Formula  Case  Method  Remark  Result
V_O in a-In-Ga-Zn-O (In:Ga:Zn = 1:2:1)  sample #3, 171 atoms  r2SCAN meta-GGA  a learned potential made the glass; not checked against measurements; corrected for the glass's own relaxation  migration energy for long-range transport measured from the global-minimum site, charge state +2 1.43 eV
an O vacancy in amorphous In-Ga-Zn oxide (In:Ga:Zn = 10:1:1)  177-atom sample no. 1  HSE06 (relaxed in HSE06)  a learned potential made the glass; not checked against measurements  migration energy for long-range transport measured from the global-minimum site, charge state +2 1.39 eV
H at an interstitial site in amorphous In-Ga-Zn oxide (In:Ga:Zn = 1:3:2 at. ratio)  sample #3, 168 atoms  HSE06 hybrid DFT  a learned potential made the glass; the activation energy is too high, to judge by measurements  migration energy for long-range transport measured from the global-minimum site, charge state +1 1.84 eV
H at an interstitial site in amorphous In-Ga-Zn oxide (In:Ga:Zn = 1:1:2 at. ratio)  sample #1, 162 atoms  HSE06 (relaxed in HSE06)  a learned potential made the glass; the activation energy is too high, to judge by measurements  migration energy for long-range transport measured from the global-minimum site, charge state +1 1.35 eV
oxygen vacancy in amorphous Ga<sub>2</sub>O<sub>3</sub>  sample #7, 180 atoms  HISS  a learned potential made the glass; not checked against measurements; corrected for the glass's own relaxation  migration energy for long-range transport measured from the global-minimum site, charge state +2 2.08 eV
H_i defect in amorphous In-Zn oxide, cation ratio In:Zn = 1:1  sample #6, 162 atoms  HSE06 hybrid DFT  a learned potential made the glass; the activation energy is too high, to judge by measurements; the highest saddle's energy is only estimated  migration energy for long-range transport measured from the global-minimum site, charge state +1 1.16 eV
interstitial H in amorphous InGaZnO4 (cooled at 3 K/ps)  168-atom sample no. 4  HSE06 (relaxed in HSE06)  a learned potential made the glass; the activation energy is too high, to judge by measurements  migration energy for long-range transport measured from the global-minimum site, charge state +1 1.25 eV
interstitial H in non-crystalline In<sub>2</sub>O<sub>3</sub>  sample #6, 180 atoms  r2SCAN meta-GGA  a learned potential made the glass; the activation energy is too high, to judge by measurements  migration energy for long-range transport measured from the global-minimum site, charge state +1 1.46 eV
oxygen vacancy in amorphous indium–gallium oxide (In:Ga atomic ratio 1:5)  sample #6, 180 atoms  HSE06 hybrid DFT  a learned potential made the glass; not checked against measurements; corrected for the glass's own relaxation  migration energy for long-range transport measured from the global-minimum site, charge state +2 1.94 eV
V_O in a-In-Ga-Zn-O (In:Ga:Zn = 2:1:1)  sample #3, 171 atoms  HSE06 (relaxed in HSE06)  a learned potential made the glass; not checked against measurements; the highest saddle's energy is only estimated  migration energy for long-range transport measured from the global-minimum site, charge state +2 1.32 eV
H at an interstitial site in amorphous In-Ga-Zn oxide (In:Ga:Zn = 3:1:2 at. ratio)  sample #3, 168 atoms  DD-PBE0  a learned potential made the glass; the activation energy is too high, to judge by measurements; corrected for the glass's own relaxation  migration energy for long-range transport measured from the global-minimum site, charge state +1 1.40 eV
oxygen vacancy in amorphous indium–gallium oxide (In:Ga atomic ratio 2:1)  sample #3, 180 atoms  DD-PBE0  a learned potential made the glass; not checked against measurements  migration energy for long-range transport measured from the global-minimum site, charge state +2 1.36 eV
oxygen vacancy in amorphous indium–gallium oxide (In:Ga atomic ratio 1:2)  sample #6, 180 atoms  r2SCAN meta-GGA  a learned potential made the glass; not checked against measurements; corrected for the glass's own relaxation  migration energy for long-range transport measured from the global-minimum site, charge state +2 1.62 eV
interstitial H in amorphous In-Ga-Zn oxide (In:Ga:Zn = 5:1:6)  162-atom sample no. 1  HSE06 (relaxed in HSE06)  a learned potential made the glass; the activation energy is too high, to judge by measurements  migration energy for long-range transport measured from the global-minimum site, charge state +1 1.16 eV
oxygen vacancy in amorphous indium–zinc oxide (In:Zn atomic ratio 1:3)  sample #7, 153 atoms  HSE06 hybrid DFT  a learned potential made the glass; not checked against measurements; corrected for the glass's own relaxation  migration energy for long-range transport measured from the global-minimum site, charge state +2 1.28 eV
H at an interstitial site in amorphous In-Ga-Zn oxide (In:Ga:Zn = 2:2:1 at. ratio)  sample #6, 168 atoms  HSE06 hybrid DFT  a learned potential made the glass; the activation energy is too high, to judge by measurements; corrected for the glass's own relaxation  migration energy for long-range transport measured from the global-minimum site, charge state +1 1.26 eV